DFT results

Hf4CN3 (space group Cmmm) was studied in r²SCAN, where its bulk modulus equals 280 GPa.

Ga$_2$STe$_2$ (space group Cc) was studied in GGA-PBEsol, where its bulk modulus equals 26 GPa.

TaLuN$_2$ (space group P6$_3$/mmc) was studied in GGA-PBEsol, where its bulk modulus equals 278 GPa.

Within PET-OMAD-S (machine-learned potential), SnZnAg$_2$S$_4$ (space group I$\bar{4}$2m) is found to have a bulk modulus of 64 GPa.